DFT results

We ran r2SCAN+rVV10 on the reaction HfCl4 → HfCl3* + Cl* at a full inhibitor layer of hexafluoroacetylacetone (enol) (bound by Hhfac + OH* → C5HO2F6* + H2O; 2.5 per nm²), less one molecule per cell, on a-HfO2 (6.7 OH/nm²) (lateral cell area: 1.19 nm²) (remark: one patch of a glass that a learned potential made; the reference layer relaxed to a lower form) and found that its Hf–O distance between the reacting atoms in the transition state is 2.17 angstrom, its smaller reactive Cl-Hf separation at the transition state is 2.55 angstrom and its TS Cl···Hf distance, longer reacting contact is 3.53 angstrom.